Calculated properties

With LAK on r²SCAN geometries, we obtain for an O atom (bonded to 1 Ga and 2 Zn at 1.88 to 2.02 Å) in a-InGaZnO4 obtained at a quenching rate of 3 K ps⁻¹ (melt-quench model no. 7, without defects) (remark: such values missed their lab check; a learned potential made the glass) a ¹⁷O quadrupolar coupling constant C_Q of -4.15 MHz.